DFT results

Cr6ZnGeC2 in P4/mmm by PBEsol => mean density of states in a window of roughly ±0.2 eV centred on EF 1.012 states/eV per atom
L21 YAu2In by MS2 => mean density of states in a window of roughly ±0.2 eV centred on EF 0.412 states/eV per atom, mean magnitude of the group velocity on the Fermi surface 8.412 10⁵ m/s
rock-salt AlAs by PBEsol => mean density of states in a window of roughly ±0.2 eV centred on EF 0.393 states/eV per atom, mean magnitude of the group velocity on the Fermi surface 7.483 10⁵ m/s, E − EWZ 198.6 meV atom⁻¹
rhombohedral Sb in R-3m, at 2 GPa by r²SCAN+SOC (remark: doubtful) => mean density of states in a window of roughly ±0.2 eV centred on EF 0.091 states/eV per atom
WMo2GeSi5 in Cm, -2.4% uniaxial strain along [010] by LAK => mean density of states in a window of roughly ±0.2 eV centred on EF 0.067 states/eV per atom
ScInO3 in Pm-3m by r2SCAN => mean density of states in a window of roughly ±0.2 eV centred on EF 0.408 states/eV per atom, shear modulus (VRH average) 45.81 GPa, aggregate Young's modulus Y (VRH) 124.2 GPa, elastic stiffness constant C11 275.5 GPa, elastic stiffness constant C12 77.61 GPa, elastic stiffness constant C44 25.77 GPa
MnGeO3 in R3, on the lattice of MnSnO3 by PBE (remark: doubtful) => mean density of states in a window of roughly ±0.2 eV centred on EF 0.193 states/eV per atom
LiPtAgGa in F-43m by PBEsol => mean density of states in a window of roughly ±0.2 eV centred on EF 0.323 states/eV per atom, mean magnitude of the group velocity on the Fermi surface 10.01 10⁵ m/s
VCo2Ge in Fm-3m, at 8 GPa by PBEsol => mean density of states in a window of roughly ±0.2 eV centred on EF 1.248 states/eV per atom, mean magnitude of the group velocity on the Fermi surface 1.663 10⁵ m/s, electron spin polarization in an energy window around EF 10.68 %, largest on-site spin moment 0.921 Bohr magnetons
GeSi3C in Cm, +1% biaxial strain in the (001) plane by PBE => mean density of states in a window of roughly ±0.2 eV centred on EF 0.041 states/eV per atom
TiNbRu2 in P4/mmm, +1% biaxial strain in the (001) plane by WC => mean density of states in a window of roughly ±0.2 eV centred on EF 0.907 states/eV per atom, mean magnitude of the group velocity on the Fermi surface 3.448 10⁵ m/s
Ag3Sb in Pmm2, +0.5% biaxial strain in the (001) plane by SCAN => mean density of states in a window of roughly ±0.2 eV centred on EF 0.269 states/eV per atom
HfSnO2S2 in Cmmm, at 16 GPa by PBE => mean density of states in a window of roughly ±0.2 eV centred on EF 0.126 states/eV per atom
TiTaGe2 in R-3m by r2SCAN => mean density of states in a window of roughly ±0.2 eV centred on EF 0.581 states/eV per atom, mean magnitude of the group velocity on the Fermi surface 4.208 10⁵ m/s
ZnCdAl in P4mm, -3% uniaxial strain along [110] by PBEsol => mean density of states in a window of roughly ±0.2 eV centred on EF 0.276 states/eV per atom, mean magnitude of the group velocity on the Fermi surface 10.31 10⁵ m/s, elastic strain energy 5.552 meV atom⁻¹, uniaxial stress σ (positive in tension) -3.228 GPa
MoTaS2Se2 in P-6m2, +1.5% shear strain between [11-20] and [1-100] by PBE+D3(BJ) => mean density of states in a window of roughly ±0.2 eV centred on EF 0.450 states/eV per atom, elastic strain energy 0.974 meV atom⁻¹, shear component of the stress tensor 1.068 GPa
HgI in Fm-3m by rev-vdW-DF2 => mean density of states in a window of roughly ±0.2 eV centred on EF 0.626 states/eV per atom, mean magnitude of the group velocity on the Fermi surface 6.502 10⁵ m/s, energy per atom referenced to the I4/mmm structure 145.6 meV atom⁻¹
CuZr in Cm, +0.8% uniaxial strain along [100] by PBEsol => mean density of states in a window of roughly ±0.2 eV centred on EF 0.987 states/eV per atom, elastic strain energy 0.208 meV atom⁻¹, uniaxial stress σ (positive in tension) 0.530 GPa
SbNbSe4, ultrathin sheet by PBE => mean density of states in a window of roughly ±0.2 eV centred on EF 0.220 states/eV per atom
YAl2 in Fd-3m, +1% biaxial strain in the (001) plane by PBEsol => mean density of states in a window of roughly ±0.2 eV centred on EF 0.596 states/eV per atom, elastic strain energy 2.297 meV atom⁻¹, mean in-plane normal stress in the tension-positive convention 1.960 GPa
ReFePtNi in Pmmm by LDA (VWN) (remark: not the ground state) => mean density of states in a window of roughly ±0.2 eV centred on EF 1.423 states/eV per atom, mean magnitude of the group velocity on the Fermi surface 2.408 10⁵ m/s, electron spin polarization in an energy window around EF 5.36 %, largest on-site spin moment 1.714 Bohr magnetons
TaNbCN in Cm, -2.4% uniaxial strain along [100] by optB88-vdW => mean density of states in a window of roughly ±0.2 eV centred on EF 0.503 states/eV per atom, mean magnitude of the group velocity on the Fermi surface 3.428 10⁵ m/s, elastic strain energy 8.621 meV atom⁻¹, uniaxial stress σ (positive in tension) -10.35 GPa
TaCo3 in Pm-3m, on the lattice of TaRu3 by LDA => mean density of states in a window of roughly ±0.2 eV centred on EF 1.089 states/eV per atom, mean magnitude of the group velocity on the Fermi surface 1.988 10⁵ m/s, electron spin polarization in an energy window around EF -73.40 %, largest on-site spin moment 0.756 Bohr magnetons
PdNi3Si4 in Pm, +3% biaxial strain in the (001) plane, other dimensions held by LDA => mean density of states in a window of roughly ±0.2 eV centred on EF 0.280 states/eV per atom, mean in-plane normal stress in the tension-positive convention 11.24 GPa
FeMnPdNi in Pmmm by PBEsol => mean density of states in a window of roughly ±0.2 eV centred on EF 1.037 states/eV per atom, mean magnitude of the group velocity on the Fermi surface 3.105 10⁵ m/s, largest on-site spin moment 3.232 Bohr magnetons
AlCu in P63/mmc by PBEsol => mean density of states in a window of roughly ±0.2 eV centred on EF 0.245 states/eV per atom, mean magnitude of the group velocity on the Fermi surface 8.744 10⁵ m/s
MgLi2 in Fd-3m, +2% biaxial strain in the (001) plane, other dimensions held by PBEsol => mean density of states in a window of roughly ±0.2 eV centred on EF 0.535 states/eV per atom, elastic strain energy 2.286 meV atom⁻¹, mean in-plane normal stress in the tension-positive convention 0.975 GPa
Ti6BSi2 in P-62m by revPBE => mean density of states in a window of roughly ±0.2 eV centred on EF 0.656 states/eV per atom
NbSnS4 in P2/m, -1.5% uniaxial strain along [010] by PBE+D3(BJ) => mean density of states in a window of roughly ±0.2 eV centred on EF 0.422 states/eV per atom, uniaxial stress σ (positive in tension) -1.713 GPa
W2O3S3 in Cmm2, at 4 GPa by PBEsol (remark: doubtful) => mean density of states in a window of roughly ±0.2 eV centred on EF 0.157 states/eV per atom
bcc In by r2SCAN => mean density of states in a window of roughly ±0.2 eV centred on EF 0.455 states/eV per atom, mean magnitude of the group velocity on the Fermi surface 15.64 10⁵ m/s, elastic stiffness constant C11 38.10 GPa, elastic stiffness constant C12 45.36 GPa, elastic stiffness constant C44 6.16 GPa
TaAl in P-6m2 by PBE => mean density of states in a window of roughly ±0.2 eV centred on EF 0.487 states/eV per atom, mean magnitude of the group velocity on the Fermi surface 5.861 10⁵ m/s, shear modulus (VRH average) 92.57 GPa, aggregate Young's modulus Y (VRH) 231.6 GPa, total energy with respect to the CuPt structure type -117.2 meV atom⁻¹